Computed values

r²SCAN gives the La-Fe-Al compound LaFe$_4$Al$_8$ [P1] an elastic shear modulus of 78 GPa and a tensile modulus of 188 GPa.

r²SCAN predicts that MnCo2AlGe2 [P-3m1] has an elastic shear modulus of 45 GPa and a tensile modulus of 117 GPa.

r²SCAN gives calcium manganese oxide (CaMn$_3$O$_4$) [Pmn2$_1$] an elastic shear modulus of 20 GPa and a tensile modulus of 57 GPa.

r²SCAN gives the Nb-Mn compound Nb$_2$Mn [P4$_2$/mnm] an elastic shear modulus of 82 GPa and a tensile modulus of 207 GPa.

r2SCAN+U predicts that cobalt manganese titanium oxide (CoMnTiO$_4$) [Imma] has an elastic shear modulus of 63 GPa and a tensile modulus of 166 GPa.

r2SCAN+U gives Li2FeO3 [C2/m] an elastic shear modulus of 74 GPa and a tensile modulus of 179 GPa.

r²SCAN gives BO$_3$Ti [C2/c] an elastic shear modulus of 76 GPa and a tensile modulus of 201 GPa.

r²SCAN predicts that Au3GaO4 [Cmmm] has an elastic shear modulus of 48 GPa and a tensile modulus of 131 GPa.

r²SCAN gives the Lu-Ni-Bi compound Lu$_3$Ni$_3$Bi$_4$ [I$\bar{4}$3d] an elastic shear modulus of 24 GPa and a tensile modulus of 65 GPa.

r2SCAN+rVV10 predicts that potassium lanthanum bismuth selenide (K$_3$LaBi$_2$Se$_6$) [C2/m] has an elastic shear modulus of 22 GPa and a tensile modulus of 56 GPa.

r²SCAN predicts that Ba$_3$F$_4$P$_2$ [C222$_1$] has an elastic shear modulus of 20 GPa and a tensile modulus of 52 GPa.

r²SCAN gives manganese vanadium tungsten telluride (MnVWTe$_6$) [P3m1] an elastic shear modulus of 14 GPa and a tensile modulus of 35 GPa.